DFT results

Compound & Symmetry & Method & Result \\
\hline
Sr$_{4}$Zn$_{3}$Si$_{5}$ & P-6m2, hexagonal & r2SCAN & ρ$_{calc}$ 4.02 g/cm³; energy above the convex hull of competing phases 39 meV/atom; atomisation energy per atom 3.39 eV per atom; Fermi-level density of states 0.30 per eV per atom \\
Ti$_{4}$Rh$_{3}$ & I4/mmm, tetragonal & r2SCAN, from the Fermi surface & average unscreened plasma frequency 4.08 eV \\